Formula; Symmetry; Functional; Density of states within about 0.2 eV of the Fermi level [states/eV per atom]
tetragonal Bi2GaIn; I-42d, No. 122; DFT (LDA); 0.063